Computed values

| crystal | symmetry | case | functional | result |
|---|---|---|---|---|
| Rh2O3(II)-type Ga₂O₃ | - | +2% uniaxial strain along [001] | r2SCAN+rVV10 | energy relative to the unstrained structure 3.441 meV per atom; uniaxial stress (+ tensile, − compressive) 5.807 GPa |
| Cd4HgS4Te | Imm2 | +2% biaxial strain in the (001) plane | r²SCAN | energy relative to the unstrained structure 2.800 meV per atom; average in-plane stress (tensile positive) 0.810 GPa |
| In₃Ga₂P₂Sb₃ | R3m, #160 | +0.5% uniaxial strain along [0001] | r2SCAN+D4 | energy relative to the unstrained structure 0.226 meV per atom; uniaxial stress (+ tensile, − compressive) 0.503 GPa |
| InGa₂Te₂Se | Cm, #8 | +1.5% biaxial strain in the (001) plane | r2SCAN+D3(BJ) | energy relative to the unstrained structure 2.224 meV per atom; average in-plane stress (tensile positive) 0.751 GPa |